{"compound": "CrRh₈Pt₂", "space_group": "C2/m, no. 12", "method": "r2SCAN meta-GGA", "magnetic moment [μB per atom]": 0.0}
{"compound": "YBi₂RuO₈", "space_group": "Cmmm, no. 65", "method": "r2SCAN meta-GGA", "magnetic moment [μB per atom]": 0.0}